Calculated properties

We ran r²SCAN+D3(BJ) on a two-dimensional structure of PSe₂Ti₂ (parallel-stacked bilayer, Se on top of Se) and found that its length of lattice vector a is 3.502 Å, its average nearest-neighbor distance ⟨dNN⟩ is 2.501 Å, its geometric thickness (center to center of the outermost atoms) is 15.42 Å and its distance between the centres of the two layers is 9.476 Å.

When IrSeSn (P2₁/c, #14) is calculated with HSE06 hybrid DFT, the length of lattice vector a is 6.400 Å, the b lattice parameter is 6.348 Å, the length of lattice vector c is 6.431 Å, the ρ is 10.78 g/cm^3, the average nearest-neighbor distance ⟨dNN⟩ is 2.509 Å and the ∠(a, c) of the conventional cell is 113.1 °.

Experiment gives LaN (Fm-3m) a = 5.3 Å (NaCl type) and a density of 6.9 g/cm³ (X-ray density). When rock-salt lanthanum nitride (Fm-3m, #225) is calculated with r2SCAN meta-GGA, the length of lattice vector a is 5.299 Å, the ρ is 6.825 g/cm^3, the average nearest-neighbor distance ⟨dNN⟩ is 2.650 Å and the mean interatomic distance between lanthanum and its 6 nearest neighbouring atoms is 2.650 Å.

We ran r2SCAN meta-GGA on MnTiW (I4mm, #107) and found that its length of lattice vector a is 2.997 Å, its length of lattice vector c is 9.387 Å, its ρ is 11.29 g/cm^3, its average nearest-neighbor distance ⟨dNN⟩ is 2.571 Å and its mean interatomic distance between tungsten and its 14 nearest neighbouring atoms is 2.815 Å.